DFT results

PdSe2 (Pa-3), (010) surface, 12.5 Å film | DFT (PBE) | average DOS within approximately ±0.2 eV of the Fermi level 0.456 states/eV per atom